First-principles data

1. w-ZnO:Sr with Sr at 8.33% of cation sites, σ = 0, Zn44Sr4O48 SQS (one configuration), homogeneous P reversal, wurtzite → h-BN-like → inverted wurtzite: HSE06 on r²SCAN+rVV10 geometries calculated bandgap (at the transition state) 2.8 eV
2. superlattice of alternating rutile TiO2 and SnO2 layers in the (001) orientation, 3 and 3 cation planes in turn, stress-free, space group Amm2: LDA (remark: not checked against measurements) calculated bandgap 1.9 eV